{"formula": "Ba2TiSnO6", "sg": "Fm-3m", "case": "fluorine at the oxygen position (F(O))", "xc": "r²SCAN with HSE06 band edges", "remark": "further charges may be stable", "unpaired-electron count n_unp at a net charge of +1": 0.00, "unpaired-electron count n_unp at a net charge of 0": 1}
{"formula": "Ag2Ga2SeS3", "sg": "C2", "case": "vanadium at the gallium position", "xc": "r²SCAN with HSE06 band edges", "unpaired-electron count n_unp at a net charge of +2": 0.00, "unpaired-electron count n_unp at a net charge of +1": 1, "unpaired-electron count n_unp at a net charge of 0": 2}
{"formula": "BiSbTe3", "sg": "P2/m", "case": "tantalum at the bismuth position (Ta(Bi))", "xc": "r²SCAN+rVV10 with HSE06 band edges", "remark": "further charges may be stable", "unpaired-electron count n_unp at a net charge of +2": 0.00, "unpaired-electron count n_unp at a net charge of +1": 1, "unpaired-electron count n_unp at a net charge of 0": 2}
{"formula": "ditin trioxide (Sn2O3)", "sg": "R-3", "case": "oxygen vacancy (V(O))", "xc": "r²SCAN+rVV10 with HSE06 band edges", "unpaired-electron count n_unp at a net charge of +2": 0.00, "unpaired-electron count n_unp at a net charge of +1": 1, "unpaired-electron count n_unp at a net charge of 0": 0.00, "unpaired-electron count n_unp at a net charge of -1": 1, "unpaired-electron count n_unp at a net charge of -2": 0.00}
{"formula": "Y3ONS2", "sg": "C2/m", "case": "carbon at the oxygen position (C(O))", "xc": "r²SCAN with HSE06 band edges", "remark": "further charges may be stable", "unpaired-electron count n_unp at a net charge of +4": 0.00, "unpaired-electron count n_unp at a net charge of +3": 1, "unpaired-electron count n_unp at a net charge of -1": 1, "unpaired-electron count n_unp at a net charge of -2": 0.00}
{"formula": "BaZr(PO4)2", "sg": "P-3m1", "case": "oxygen vacancy (V(O)), site 2d at 1/3 2/3 0.05", "xc": "r²SCAN with HSE06 band edges", "remark": "further charges may be stable; The perfect crystal gains by a distortion that a defect or a carrier set off in another calculation, so it is probably unstable at 0 K, and these numbers are for the undistorted form", "unpaired-electron count n_unp at a net charge of +2": 0.00, "unpaired-electron count n_unp at a net charge of +1": 1, "unpaired-electron count n_unp at a net charge of 0": 0.00}
{"formula": "r-boron monosulfide", "sg": "R-3m", "case": "chlorine at the sulfur position (Cl(S))", "xc": "r²SCAN+rVV10 with HSE06 band edges", "unpaired-electron count n_unp at a net charge of +1": 0.00, "unpaired-electron count n_unp at a net charge of 0": 1, "unpaired-electron count n_unp at a net charge of -1": 0.00}
{"formula": "MgHgSn2As4", "sg": "I-4", "case": "manganese at the tin position (Mn(Sn)), site 2b at 0 0 0.5", "xc": "r²SCAN+rVV10 with HSE06 band edges", "remark": "further charges may be stable", "unpaired-electron count n_unp at a net charge of 0": 3, "unpaired-electron count n_unp at a net charge of -1": 4}
{"formula": "Zr2N2Se", "sg": "P6_3/mmc", "case": "arsenic at the selenium position (As(Se))", "xc": "r²SCAN with HSE06 band edges", "unpaired-electron count n_unp at a net charge of +1": 0.00, "unpaired-electron count n_unp at a net charge of 0": 1, "unpaired-electron count n_unp at a net charge of -1": 0.00}
{"formula": "SrMg3SiN4", "sg": "I4_1/a", "case": "nitrogen vacancy (V(N)), site 16f at 0.05 0.08 0.2", "xc": "r²SCAN with HSE06 band edges", "remark": "further charges may be stable", "unpaired-electron count n_unp at a net charge of +3": 0.00, "unpaired-electron count n_unp at a net charge of +2": 1, "unpaired-electron count n_unp at a net charge of +1": 0.00, "unpaired-electron count n_unp at a net charge of 0": 1}
{"formula": "RbNa2BO3", "sg": "Pmmn", "case": "Be on B's site", "xc": "r²SCAN with HSE06 band edges", "remark": "further charges may be stable", "unpaired-electron count n_unp at a net charge of 0": 1, "unpaired-electron count n_unp at a net charge of -1": 0.00}
{"formula": "calcium monoaluminate (CaAl2O4)", "sg": "P2_1/c", "case": "aluminum on the calcium site (Al(Ca)), site 4e at 0.0 0.21 0.13", "xc": "r²SCAN with HSE06 band edges", "unpaired-electron count n_unp at a net charge of +1": 0.00, "unpaired-electron count n_unp at a net charge of 0": 1, "unpaired-electron count n_unp at a net charge of -1": 0.00}
{"formula": "alpha-lanthanum metaborate", "case": "boron vacancy (V(B)), site 4e at 0 0.78 0.25", "xc": "r²SCAN with HSE06 band edges", "remark": "further charges may be stable", "unpaired-electron count n_unp at a net charge of +3": 0.00, "unpaired-electron count n_unp at a net charge of +2": 1, "unpaired-electron count n_unp at a net charge of +1": 0.00, "unpaired-electron count n_unp at a net charge of -2": 1, "unpaired-electron count n_unp at a net charge of -3": 0.00}
{"formula": "ZnGa2S4", "sg": "P-42m", "case": "Si on Ga's site", "xc": "r²SCAN with HSE06 band edges", "remark": "further charges may be stable", "unpaired-electron count n_unp at a net charge of +1": 0.00, "unpaired-electron count n_unp at a net charge of 0": 1}
{"formula": "X2-Y2SiO5", "sg": "C2/c", "case": "N on O's site, site 8f at 0.09 0.5 0.14", "xc": "r²SCAN with HSE06 band edges", "unpaired-electron count n_unp at a net charge of +3": 2, "unpaired-electron count n_unp at a net charge of +2": 1, "unpaired-electron count n_unp at a net charge of +1": 0.00, "unpaired-electron count n_unp at a net charge of 0": 1, "unpaired-electron count n_unp at a net charge of -1": 0.00}
{"formula": "monoclinic AlNbO4", "sg": "C2/m", "case": "Mg on Al's site", "xc": "r²SCAN with HSE06 band edges", "unpaired-electron count n_unp at a net charge of +1": 0.00, "unpaired-electron count n_unp at a net charge of 0": 1, "unpaired-electron count n_unp at a net charge of -1": 0.00}